We ran HSE06 on HfTi2MoN4 [P3m1] (remark: doubtful: it includes the strain energy of another functional's geometry) and found that its formation enthalpy is -1.28 eV per atom.

When Al2ZnPtBa [I4mm] is calculated with r2SCAN, the ρ_calc is 6.880 g/cm³, the ⟨dNN⟩ is 2.731 Å, the cell length a is 4.382 Å, the unit-cell edge length c is 11.36 Å and the average Ba-site bond length (16 nearest neighbors) is 3.496 Å.